{"formula": "Ca3Rh2Zn4", "sg": "C2/m", "xc": "r2SCAN", "electrons per atom (filled shells, Rh 4d)": 9.0, "band centre from the Fermi level (filled shells, Rh 4d) [eV]": -1.96, "electrons per atom (filled shells, Zn 3d)": 10, "band centre from the Fermi level (filled shells, Zn 3d) [eV]": -7.26}
{"formula": "KUWO6", "sg": "Imma, No. 74", "xc": "r2SCAN+U", "electrons per atom (filled shells, W 5d)": 2.9, "band centre from the valence band top (filled shells, W 5d) [eV]": -5.12, "electrons per atom (filled shells, O 2p)": 4.7, "band centre from the valence band top (filled shells, O 2p) [eV]": -3.11}
{"formula": "Pb3O(BO3)F", "sg": "Pbcm, No. 57", "xc": "r2SCAN+rVV10", "electrons per atom (filled shells, Pb 6s)": 1.8, "band centre from the valence band top (filled shells, Pb 6s) [eV]": -5.70, "electrons per atom (filled shells, Pb 6p)": 1.0, "band centre from the valence band top (filled shells, Pb 6p) [eV]": -3.10, "electrons per atom (filled shells, B 2p)": 1.0, "band centre from the valence band top (filled shells, B 2p) [eV]": -4.74}
{"formula": "SrPdCuSbAs", "sg": "P4/nmm, No. 129", "xc": "r2SCAN", "electrons per atom (filled shells, Pd 4d)": 9.3, "band centre from the Fermi level (filled shells, Pd 4d) [eV]": -3.63, "electrons per atom (filled shells, Cu 3d)": 9.8, "band centre from the Fermi level (filled shells, Cu 3d) [eV]": -3.01, "electrons per atom (filled shells, Sb 5s)": 1.7, "band centre from the Fermi level (filled shells, Sb 5s) [eV]": -9.73}
{"formula": "LiDyO2", "sg": "P2_1/c, No. 14", "xc": "r2SCAN", "electrons per atom (filled shells, Dy 5d)": 1.3, "band centre from the valence band top (filled shells, Dy 5d) [eV]": -2.02, "electrons per atom (filled shells, O 2p)": 5.0, "band centre from the valence band top (filled shells, O 2p) [eV]": -1.42}
{"formula": "Cs2RbFeCl6", "sg": "Fm-3m", "xc": "r2SCAN+U+rVV10", "electrons per atom (filled shells, Cs 5p)": 6.0, "band centre from the valence band top (filled shells, Cs 5p) [eV]": -6.18, "electrons per atom (filled shells, Rb 4p)": 6.0, "band centre from the valence band top (filled shells, Rb 4p) [eV]": -8.45, "electrons per atom (filled shells, Fe 3d)": 5.7, "band centre from the valence band top (filled shells, Fe 3d) [eV]": -5.52}
{"formula": "D03-ordered Fe3Co", "xc": "r2SCAN", "electrons per atom (filled shells, Fe 3d)": 6.8, "band centre from the Fermi level (filled shells, Fe 3d) [eV]": -2.49, "electrons per atom (filled shells, Co 3d)": 7.8, "band centre from the Fermi level (filled shells, Co 3d) [eV]": -2.64}
{"formula": "C5H9NO", "sg": "P2_1/c, No. 14", "xc": "r2SCAN+rVV10", "electrons per atom (filled shells, N 2p)": 3.1, "band centre from the valence band top (filled shells, N 2p) [eV]": -4.26}